Computed values

Crystal & Symmetry & Theory & States at the Fermi level [per eV per atom] \\
\hline
Y$_{2}$Pd$_{3}$P & Fmmm, no. 69 & r²SCAN & 0.28 \\